DFT-PBEsol run on HfN₄Nb₂Ti (No. 10) finished: D(E) averaged from about 0.2 eV below to about 0.2 eV above EF = 0.400 states/eV per atom
optB88-vdW run on NiRu₃Si₈ (No. 65), pressurized to 5 GPa finished: volume = 14.4 A^3/atom
SevenNet-l3i5 (machine-learned potential) run on Hf₃Mo₂N₅ (No. 71) finished: formation enthalpy = -1.17 eV/atom
DFT-r2SCAN run on Ga₂Ge₂Te₅ (No. 164) finished: calculated Eg = 0.00 eV
PET-OMAD-S (machine-learned potential) run on Zr4CN3 (R-3m) finished: volume = 12.0 A^3/atom
optB88-vdW run on RuCo3 (R-3m) finished: net magnetization = 0.99 μ_B/atom
PET-OMAD-S (machine-learned potential) run on S₄SnTi (No. 74), +2% [100] uniaxial strain finished: strain energy = 2.073 meV/atom, axial stress under uniaxial loading (tensile positive) = 1.547 GPa
MACE-MPA-0 (machine-learned potential) run on Ir2Pd2GeSi (P3m1), +1.5% biaxial strain in the (10-10) plane finished: strain energy = 3.380 meV/atom, avg. in-plane stress (+ = tension) = 2.408 GPa
DFT-r2SCAN run on GePdPt₅Si₅ (No. 6) finished: D(E) averaged from about 0.4 eV below to about 0.4 eV above EF = 0.173 states/eV per atom
PBE+U run on Gd₃Ge₆Pt₄ (No. 11) finished: lattice parameter a = 8.836 Å, cell parameter along the b axis = 4.402 Å, c = 13.33 Å, β angle of the conventional unit cell = 99.50 degrees
WC run on collapsed tetragonal As₂CaFe₂ finished: volume = 16.0 A^3/atom
DFT-PBE run on AuHO2, sheet, -1.5% uniaxial strain along a shortest lattice vector (remark: doubtful) finished: calculated Eg = 1.49 eV
DFT (LDA) run on Al₃N₈Nb₃ (No. 174), pressurized to 15 GPa finished: lattice parameter a = 7.928 Å, c = 3.190 Å, density ρ = 4.512 g/cm3, average nearest-neighbour interatomic distance = 1.828 Å, average distance from the Nb site to its 4 nearest neighbors = 1.894 Å
PBEsol+D3(BJ) run on Br₆K₂Se (No. 225), +2% [110] uniaxial strain (remark: doubtful) finished: electron effective mass = 0.25 m0
DFT (LDA) run on Hf₂O₆SnSr (No. 123) finished: calculated Eg = 2.65 eV
PET-OMAD-S (machine-learned potential) run on AuSScTe (No. 25) (remark: without LO-TO splitting) finished: highest Γ-point phonon frequency = 344 1/cm